{"compound": "film of Cu(111) on B-terminated NbB2(0001)", "method": "r2SCAN+rVV10", "work of separation W_sep [J/m²]": 3.41, "work of adhesion (capped at twice the metal surface energy) [J/m²]": 3.41, "Young contact angle θY [degrees]": 33, "interfacial separation [Å]": 1.82}
{"compound": "largely disordered IrTi on amorphous Al2O3 with 4.5 O/nm² between them", "method": "DFT-r2SCAN", "remark": "a learned potential made the glass; this method failed its lab check", "effective work function of the metal on the dielectric [eV]": 4.645}